Computed values

| Crystal | Space group | Case | experiment | Theory | γ_surf [J/m²] |
|---|---|---|---|---|---|
| monoclinic VPS₄ | C2/m | (111̄) surface, outermost layer S, subsurface S, P and V | - | r²SCAN+rVV10 | 0.36 |
| monoclinic Ba₃Ge₂N₂ | P2₁/m | (001) surface, outermost layer BaGe, subsurface N | - | r²SCAN+rVV10 | 0.91 |
| Mg | Im-3m | (100) surface, ending in half a plane of Mg over Mg | Mg (P63/mmc): mean surface energy = 0.79 J/m² | r2SCAN meta-GGA | 0.84 |
| cubic Laves phase YCo₂ | Fd3̄m | (111) surface, outermost layer a half layer of Co, subsurface Y | - | r2SCAN meta-GGA | 1.37 |
| Heusler Pd₂HfSn | Fm3̄m | (110) surface, outermost layer Pd₂HfSn, subsurface Pd₂HfSn | - | r2SCAN meta-GGA | 1.38 |
| tetragonal LuCu₂Si₂ | I4/mmm | (101) surface, outermost layer a half layer of Lu, subsurface Cu | - | r2SCAN meta-GGA | 1.73 |
| rhombohedral Sc₆NbO₁₂ | R3̄ | (213̄4) surface, outermost layer O, subsurface Sc₆NbO₁₀ | - | r2SCAN meta-GGA | 1.14 |
| C14H10Li2O6 | P21/c | (001) surface, ending in H over H, H and O | - | r²SCAN+rVV10 | 0.20 |
| Ba3Au4Ga4 | Immm | (114) surface, ending in Au over Au and BaGa | - | r2SCAN meta-GGA | 0.60 |
| Mn2CrSbO6 | P21/c | (010) surface, ending in 2 O over MnO | - | r²SCAN+U | 1.59 |
| monoclinic SrGa₄O₇ | C2/c | (311̄) surface, outermost layer O, subsurface GaO | - | r2SCAN meta-GGA | 1.12 |
| trigonal SrMg₂Sb₂ | P3̄m1 | (101̄1) surface, outermost layer Mg, subsurface Sb | - | r²SCAN+rVV10 | 0.55 |
| monoclinic RuAsTe | P2₁/c | (010) surface, outermost layer As, subsurface Te | - | r2SCAN meta-GGA | 1.12 |
| CsCl-type ZrZn | - | (110) surface, outermost layer ZrZn, subsurface ZrZn | - | r2SCAN meta-GGA | 1.86 |
| tetragonal NbSiSb | P4/nmm | (101) surface, outermost layer Sb, subsurface Si | - | r2SCAN meta-GGA | 1.65 |
| monoclinic Y₆GaTe₅ | C2/m | (131) surface, outermost layer Y, subsurface Y₄GaTe₅ | - | r²SCAN+rVV10 | 0.69 |